Calculated properties

Q: What does r2SCAN+rVV10 give for tricarbonyl(2,3-dimethylbutadiene)ruthenium adsorbed on hexagonal-phase La2O3(0001) hydroxylated to 10.0 OH groups/nm² (in-plane cell area 1.20 nm²) (remark: the slab has a lower form; the surface has many forms, and lower ones may exist)?
A: The adsorption-induced change in cell dipole moment, positive with the positive end outward is -0.21 e Å, the vibrational zero-point term in the adsorption energy is 0.02 eV and the harmonic adsorption entropy at 250 °C and 1 bar is -192 J/(mol K).

Q: What does r2SCAN+rVV10 give for dicarbonyl(methylcyclopentadienyl)(nitrosyl)molybdenum adsorbed on amorphous WO3 with 4.1 OH per nm² (a model of tungsten's native oxide) (1.46 nm² cell) (remark: one patch of a glass that a learned potential made)?
A: The adsorption-induced change in cell dipole moment, positive with the positive end outward is 0.40 e Å, the vibrational zero-point term in the adsorption energy is 0.03 eV and the harmonic adsorption entropy at 250 °C and 1 bar is -192 J/(mol K).

Q: What does r2SCAN+rVV10 give for H2 adsorbed on disordered RuO2 layer on Ru(0001), with 3.8 OH per nm² (a model of ruthenium's native oxide), carrying the product of O-H* + Mo(NMe2)4 → O-Mo(NMe2)3* + HNMe2 (1.57 nm² cell) (remark: one patch of a glass that a learned potential made; the precursor's own reaction is doubtful)?
A: The adsorption-induced change in cell dipole moment, positive with the positive end outward is -0.04 e Å, the adsorption-induced work function change is 0.05 eV, the vibrational zero-point term in the adsorption energy is 0.05 eV and the harmonic adsorption entropy at 250 °C and 1 bar is -67 J/(mol K).

Q: What does r2SCAN+rVV10 give for (1-ethyl-1,4-cyclohexadiene)(ethylbenzene)ruthenium adsorbed on bare amorphous Al2O3 substrate (in-plane cell area 1.11 nm²) (remark: crowded by its periodic images; includes a rearrangement of the surface; one patch of a glass that a learned potential made)?
A: The adsorption-induced change in cell dipole moment, positive with the positive end outward is 1.41 e Å, the vibrational zero-point term in the adsorption energy is 0.08 eV and the harmonic adsorption entropy at 250 °C and 1 bar is -211 J/(mol K).

Task: estimate the r2SCAN+rVV10 result for MoOF4 adsorbed on clean distorted cubic-phase TaN(100) (in-plane cell area 1.54 nm²) (remark: a structure isn't fully relaxed; the ideal slab's distortion is peculiar to this cell).
Answer: adsorption-induced change in cell dipole moment, positive with the positive end outward -1.25 e Å, adsorption-induced work function change 1.41 eV, vibrational zero-point term in the adsorption energy 0.03 eV and harmonic adsorption entropy at 250 °C and 1 bar -210 J/(mol K)

Q: What does r2SCAN+rVV10 give for H2O adsorbed on a full inhibitor layer of butyl(dimethylamino)dimethylsilane (bound by SiMe2(nBu)(NMe2) → SiC8H20N* + ½ H2; 1.9 per nm²) on clean Ru(0001) surface (in-plane cell area 1.57 nm²)?
A: The adsorption-induced change in cell dipole moment, positive with the positive end outward is 0.04 e Å, the adsorption-induced work function change is -0.05 eV, the vibrational zero-point term in the adsorption energy is 0.07 eV and the harmonic adsorption entropy at 250 °C and 1 bar is -137 J/(mol K).

Q: What does r2SCAN+rVV10 give for H2 adsorbed on a full inhibitor layer of (diethylamino)trimethylsilane (bound by SiMe3(NEt2) → C4H10N* + SiC3H9*; 1.3 per nm²) on clean Mo(110) surface (in-plane cell area 1.54 nm²)?
A: The adsorption-induced change in cell dipole moment, positive with the positive end outward is -0.01 e Å, the adsorption-induced work function change is 0.01 eV, the vibrational zero-point term in the adsorption energy is 0.14 eV and the harmonic adsorption entropy at 250 °C and 1 bar is -118 J/(mol K).

Task: estimate the r2SCAN+rVV10 result for bis(cyclopentadienyl)ruthenium adsorbed on β-phase Si3N4 (0001) facet with areal densities [Cl] = 6.0 nm⁻² and [NH] = 6.0 nm⁻² (in-plane cell area 1.50 nm²).
Answer: adsorption-induced change in cell dipole moment, positive with the positive end outward 0.08 e Å, vibrational zero-point term in the adsorption energy 0.02 eV and harmonic adsorption entropy at 250 °C and 1 bar -158 J/(mol K)

Q: What does r2SCAN+rVV10 give for H2 adsorbed on amorphous HfO2 with 6.7 OH per nm², carrying the product of O-H* + Mo(NtBu)2(NMe2)2 → O-Mo(NtBu)2(NMe2)* + HNMe2 (2.39 nm² cell) (remark: one patch of a glass that a learned potential made; the reference surface relaxed to a lower form)?
A: The adsorption-induced change in cell dipole moment, positive with the positive end outward is -0.03 e Å, the vibrational zero-point term in the adsorption energy is 0.06 eV and the harmonic adsorption entropy at 250 °C and 1 bar is -71 J/(mol K).

Task: estimate the r2SCAN+rVV10 result for (tert-butyl)phosphine adsorbed on germanium (100) surface, 2×1 dimer reconstruction, with one hydrogen atom on each dimer atom (in-plane cell area 1.28 nm²).
Answer: adsorption-induced change in cell dipole moment, positive with the positive end outward 0.24 e Å, vibrational zero-point term in the adsorption energy 0.02 eV and harmonic adsorption entropy at 250 °C and 1 bar -153 J/(mol K)

Q: What does r2SCAN+rVV10 give for MoCl5 adsorbed on (0001) face of 4H-SiC with a single hydrogen atom on every outermost silicon (in-plane cell area 0.98 nm²) (remark: on the hexagonally stacked one of this polytype's two terraces)?
A: The adsorption-induced change in cell dipole moment, positive with the positive end outward is 0.07 e Å, the vibrational zero-point term in the adsorption energy is 0.01 eV and the harmonic adsorption entropy at 250 °C and 1 bar is -165 J/(mol K).

Task: estimate the r2SCAN+rVV10 result for H2O adsorbed on a full inhibitor layer of thiophene (bound by thiophene → C4H3S* + ½ H2; 4.7 per nm²) on clean Cu(111) surface (in-plane cell area 1.48 nm²) (remark: includes a rearrangement of the surface; the reference surface relaxed to a lower form).
Answer: adsorption-induced change in cell dipole moment, positive with the positive end outward -0.34 e Å, adsorption-induced work function change 0.41 eV, vibrational zero-point term in the adsorption energy 0.07 eV and harmonic adsorption entropy at 250 °C and 1 bar -123 J/(mol K)

Q: What does r2SCAN+rVV10 give for tricarbonyl(2,3-dimethylbutadiene)ruthenium adsorbed on Si(100)-(2×1) with one Si–NH2 and one Si–H per dimer and all Si–NH2 sites along the same edge of the row (in-plane cell area 1.18 nm²)?
A: The adsorption-induced change in cell dipole moment, positive with the positive end outward is 0.08 e Å, the vibrational zero-point term in the adsorption energy is 0.01 eV and the harmonic adsorption entropy at 250 °C and 1 bar is -190 J/(mol K).

Task: estimate the r2SCAN+rVV10 result for H2 adsorbed on a full inhibitor layer of bis(dimethylamino)dimethylsilane (bound by SiMe2(NMe2)2 + H* → SiC4H12N* + C2H7N; 2.0 per nm²) on a-MoO3 with 4.1 OH/nm² (Mo native oxide model) (in-plane cell area 1.46 nm²) (remark: one patch of a glass that a learned potential made).
Answer: adsorption-induced change in cell dipole moment, positive with the positive end outward 0.01 e Å, vibrational zero-point term in the adsorption energy 0.06 eV and harmonic adsorption entropy at 250 °C and 1 bar -80 J/(mol K)